Computed values

| Compound | Space group | System | experiment | Method | Remark | Result |
|---|---|---|---|---|---|---|
| alpha-quartz silica | - | - | a = 4.91, c = 5.371 Å (α-quartz, polycrystal, natural mineral in ore, XRD Rietveld refinement), density 2.66 g/cm³ (quartz, specific gravity) | DFT (r2SCAN) | - | a 4.925 Å; c 5.423 Å; volumetric mass density 2.627 g/cc; nearest-neighbor distance averaged over all atoms 1.612 Å; mean Si–neighbor distance (4 nearest neighbors) 1.615 Å |
| SrNiF6 | R-3m | (11-20) surface, 7.1 Å film | - | hybrid DFT (HSE06) | - | ionization energy 10.92 eV |
| WAlO4 | No. 12 | Zr substituting for Al, 1 of 6 replaced | - | DFT (r2SCAN) | doubtful: the cell's symmetry or starting geometry may have kept it from a lower structure | cell length b 5.876 Å; volume change per atom 3.914 % |
| NaScPb2O6 | No. 146 | Bi substituting for Pb (site 1 of 2), 1 of 6 replaced | - | DFT (r2SCAN) | - | a 5.598 Å; c 14.86 Å; mean dopant–neighbour distance over the 6 closest atoms 2.192 Å; volume change per atom 1.171 % |